DFT results

With DFT (r2SCAN), we obtain for tetragonal GaSr2O4 (I4/mmm, #139) (remark: doubtful: the average over energy may be far from the value at the Fermi level itself, and can even change the other way) a DOS within ~0.2 eV of EF of 1.349 states/eV per atom.
With DFT (LDA), we obtain for cubic InMgSrK (F-43m, #216) a DOS within ~0.2 eV of EF of 0.952 states/eV per atom and a mean Fermi velocity ⟨vF⟩ of 4.349 10⁵ m/s.
With AM05, we obtain for tetragonal SnAg (P4/nmm, #129) a DOS within ~0.2 eV of EF of 0.423 states/eV per atom.
Calculations on YPt6B2 (P6/mmm) (on the lattice of CaPt6B2) with optB86b-vdW yield a DOS within ~0.2 eV of EF of 0.291 states/eV per atom.
With DFT (r2SCAN), we obtain for δ-Pd2Al3 (P-3m1) (+2% biaxial strain in the (11-20) plane) a DOS within ~0.2 eV of EF of 0.221 states/eV per atom and a mean in-plane stress σ∥ (positive = tensile) of 4.773 GPa.
Calculations on C40 TaSi2 (P6422) with DFT (PBEsol) yield a DOS within ~0.2 eV of EF of 0.366 states/eV per atom.
Calculations on tetragonal InAuMg4 (I422, #97) with LDA (VWN) yield a DOS within ~0.2 eV of EF of 0.370 states/eV per atom.
Calculations on tetragonal Au2CoSc3 (P4/mmm, #123) (in the unit cell of Sc3CoPd2) with hybrid DFT (HSE06) yield a DOS within ~0.2 eV of EF of 0.511 states/eV per atom.